Calculated properties

DFT (r2SCAN) gives frankdicksonite (barium fluoride) (+1.6% biaxial strain in the (110) plane, other dimensions held) an E_strain of 3.165 meV per atom and a mean in-plane stress σ∥ (positive = tensile) of 2.096 GPa.
r²SCAN+rVV10 gives trigonal InGeCrF6 (No. 143) (remark: doubtful) a net magnetization of 0.33 μB/atom.
r²SCAN+D3(BJ) predicts that monoclinic Ge4S5Se3 (No. 6) has a lowest q = 0 optical phonon frequency ν_opt (minus sign if imaginary) of 26.70 cm^-1.
HSE06+BSE gives trigonal Ba3OSe2 (No. 164) a n(589 nm) with excitonic effects of 2.575.
r²SCAN+D3(BJ) gives trigonal Sc2H2ClBr3 (No. 156) a lowest q = 0 optical phonon frequency ν_opt (minus sign if imaginary) of 20.60 cm^-1.
rVV10 gives tetragonal Ti2SnAsTe2 (No. 115) a DOS near EF (about ±0.2 eV) of 0.575 states/eV per atom, a GH of 36.85 GPa, an E_VRH of 95.52 GPa, a stiffness matrix element C11 of 115.5 GPa, a stiffness matrix element C12 of 74.19 GPa and a stiffness matrix element C13 of 46.24 GPa.
DFT (LDA) gives tetragonal Zr2CuAs4 (No. 115) (remark: doubtful: it includes the strain energy of another functional's geometry) an E_form of -0.75 eV/atom.
hybrid DFT (HSE06) predicts that rhombohedral Mg2STe (No. 160) (+1.5% shear strain between [1-100] and [0001]) has a calculated minimum direct band gap of 2.324 eV.
PET-OMat-S (machine-learned potential) gives AuCu2Zn (I-4m2) a GH of 28.47 GPa, an E_VRH of 79.38 GPa, a stiffness matrix element C11 of 142.4 GPa, a stiffness matrix element C12 of 120.1 GPa, a stiffness matrix element C13 of 112.2 GPa and a stiffness matrix element C33 of 152.6 GPa.
hybrid DFT (HSE06) gives monoclinic Y2VFeO2Se4 (No. 12) a DOS near EF (about ±0.4 eV) of 0.036 states/eV per atom, a DOS spin polarization near EF of 68.95 % and a largest local spin magnetic moment μ_spin of 1.605 Bohr magnetons.
PET-OMat-S (machine-learned potential) gives rhombohedral Ba2Rh2Zn (No. 166) (-2.4% biaxial strain in the (0001) plane) (remark: without LO-TO splitting) a highest phonon wavenumber at q = 0 (without LO–TO splitting) of 227 cm^-1.
SevenNet-0 (machine-learned potential) predicts that hexagonal Zr4GaC2S (No. 187) has an incompressibility of 133 GPa.
r²SCAN+D3(BJ) gives orthorhombic TiPdZn2 (No. 44) an atomic volume of 14.2 Å³/atom.
hybrid DFT (HSE06) gives monoclinic SrTiNb2O8 (No. 12) a calculated bandgap energy of 4.48 eV.
vdW-DF-cx gives monoclinic Fe6IrRh2Au3 (No. 12) (remark: doubtful: it includes the strain energy of another functional's geometry) an E_form of 0.12 eV/atom.
HSEsol gives rhombohedral Y2SH4 (No. 166) a calculated minimum direct band gap of 1.922 eV.